Formula, Case, Theory, Remark, Result
a free-standing (110) film of 8 cation layers cut from monoclinic (P21/c) Hf0.5Zr0.5O2, "Hf and Zr in alternate planes, at -3% biaxial strain, bare", r2SCAN+rVV10, not checked against measurements, mean Bader charge of the cations in cation layer 1 from the higher-vacuum-level face 2.58 e; mean Bader charge of the cations in cation layer 2 from the higher-vacuum-level face 2.63 e; mean Bader charge of the cations in cation layer 3 from the higher-vacuum-level face 2.65 e; mean Bader charge of the cations in cation layer 4 from the higher-vacuum-level face 2.65 e; mean Bader charge of the cations in cation layer 5 from the higher-vacuum-level face 2.65 e; mean Bader charge of the cations in cation layer 6 from the higher-vacuum-level face 2.65 e
a free-standing (211) film of 4 cation layers cut from antipolar orthorhombic (Pbca) HfO2, "indexed on a 10.0 × 5.2 × 5.0 Å cell, bare", r2SCAN+rVV10, not checked against measurements, "layer-averaged cation Bader charge (cation layer 1 from the surface, mean of top and bottom) 2.63 e; layer-averaged cation Bader charge (cation layer 2 from the surface, mean of top and bottom) 2.66 e"
free-standing (110) slab of tetragonal (P42/nmc) ZrO2 with 6 cation layers, "indexed on a 3.6 × 3.6 × 5.2 Å cell, with 1 × (O added as a peroxide) on each face per 26 Å² cell", r2SCAN+rVV10, not checked against measurements; it may have no barrier to the lower form; only metastable, "layer-averaged cation Bader charge (cation layer 1 from the surface, mean of top and bottom) 2.62 e; layer-averaged cation Bader charge (cation layer 2 from the surface, mean of top and bottom) 2.69 e; layer-averaged cation Bader charge (cation layer 3 from the surface, mean of top and bottom) 2.68 e"